r2SCAN+rVV10 run on tetragonal Ag₂CuSbSe₄ (space group #82) finished: density ρ = 5.86 g/cm^3, E_compound − E_competing phases = 35 meV atom⁻¹, cohesion energy = 3.15 eV per atom, DOS(EF) = 0.02 per eV per atom
PBEsol run on orthorhombic Pr₂Rh₂Cu (space group #64) finished: density ρ = 9.03 g/cm^3, E_compound − E_competing phases = -17 meV atom⁻¹, DOS(EF) = 0.61 per eV per atom